Simulation summary

Within DFT-PBEsol, BaCuS3Sc (Cmcm) is found to have an electron band mass of 0.71 m_e.
Pb5S3Te3Zn (P3m1) was studied in evGW0@r²SCAN, where its energy at which optical absorption first reaches 10 per micrometre equals 1.770 eV, its optical reflectivity at a wavelength of 589 nm equals 49.11 %, its index of refraction at 589 nm equals 5.359, its imaginary part of the refractive index at 589 nm equals 1.299, its index of refraction at 193 nm equals 1.179 and its imaginary part of the refractive index at 193 nm equals 1.832.
carbon disulphide (CS2) (P42/mnm) was studied in vdW-DF-cx (remark: doubtful), where its hole conductivity effective mass (directional harmonic mean) equals 1.212 m_e.
Within DFT-r2SCAN, Ga2In (I4/mmm) is found to have a bulk modulus B_0 of 51 GPa.